α-quartz SiO2 [P3221], C on Si's site next to interstitial O by r2SCAN -> pairing energy for C<sub>Si</sub> (q = 0) + O<sub>i</sub> (q = +1) → (C<sub>Si</sub>-O<sub>i</sub>) (q = +1) (energy released on pairing) 1.82 eV, pairing energy for C<sub>Si</sub> (q = 0) + O<sub>i</sub> (q = 0) → (C<sub>Si</sub>-O<sub>i</sub>) (q = 0) (energy released on pairing) 1.16 eV
c-silicon, nearest-neighbor Ga<sub>Si</sub>–Cu<sub>i</sub> pair by HSE06 -> pairing energy for Fermi level at the valence band maximum (energy released on pairing) 0.57 eV, pairing energy for Fermi level in the middle of the gap (energy released on pairing) 0.57 eV, pairing energy for Fermi level at the conduction band minimum (energy released on pairing) 0.46 eV, pairing energy for neutral defects (energy released on pairing) 1.61 eV
α-quartz germanium dioxide [P3<sub>1</sub>21], nearest-neighbor Al<sub>Ge</sub>–P<sub>Ge</sub> pair by PBE0 -> pairing energy for Al<sub>Ge</sub> (q = 0) + P<sub>Ge</sub> (q = +1) → (Al<sub>Ge</sub>-P<sub>Ge</sub>) (q = +1) (energy released on pairing) 0.43 eV, pairing energy for Al<sub>Ge</sub> (q = -1) + P<sub>Ge</sub> (q = +1) → (Al<sub>Ge</sub>-P<sub>Ge</sub>) (q = 0) (energy released on pairing) 1.05 eV
α-alumina, nearest-neighbor Cl<sub>O</sub>–Y<sub>Al</sub> pair by PBE0 (remark: the host may rearrange around Cl_O–Y_Al(-1); the host may rearrange around Cl_O(-1)) -> pairing energy for Cl<sub>O</sub> (q = -1) + Y<sub>Al</sub> (q = 0) → (Cl<sub>O</sub>-Y<sub>Al</sub>) (q = -1) (energy released on pairing) 0.24 eV